magnesium metagermanate (MgGeO<sub>3</sub>) in C2/m, #12; MACE-MPA-0 (machine-learned potential); Hill shear modulus: 67.97 GPa; E<sub>Hill</sub>: 171.6 GPa; isotropic Poisson ratio (VRH): 0.262; longitudinal sound speed in the polycrystalline material: 7.046 km s⁻¹; aggregate shear-wave velocity V<sub>S</sub>: 4.001 km s⁻¹; Debye temperature from elastic constants: 589.5 K [observed: MgGeO3 (ilmenite structure, R-3): longitudinal speed of sound 7.97 km/s (polycrystal), transverse speed of sound 4.21 km/s (polycrystal)]